r²SCAN predicts that tetragonal strontium gold germanide (SrAu3Ge) (space group P4/nmm) has a room-temperature resistivity of 59.0 μΩ·cm.